Computed values

Within HSE06 (partly with r2SCAN force constants) + T-matrix and Boltzmann transport, Ni in an interstitial position (Ni_i) in 3C-SiC in F-43m (charge state +1, 1 unpaired electron, free-carrier scattering neglected, defect concentration 1 × 10²⁰ cm⁻³) (remark: the same calculation in r2SCAN missed its lab check on dopants that give free carriers; the defect's scattering is probably a little low; leaves out scattering by the defect's spin or reorientation; may not be converged in the phonon mesh) is found to have a lattice thermal conductivity at 300 K (free paths limited by boundaries to 20 nm) of 30.7 W/(m K), a lattice thermal conductivity at 300 K (free paths limited by boundaries to 100 nm) of 67.0 W/(m K) and a lattice thermal conductivity at 300 K (free paths limited by boundaries to 1000 nm) of 107 W/(m K).